Calculated properties

formula; space group; case; method; surface energy of the lowest termination of (111) at the Sb-rich limit [J/m²]; work function of the lowest termination of (111) at the Sb-rich limit [eV]
MgPd2Sb; Fm-3m, no. 225; face: (1 1 1), rich: Sb; r2SCAN+rVV10; 0.70; 4.96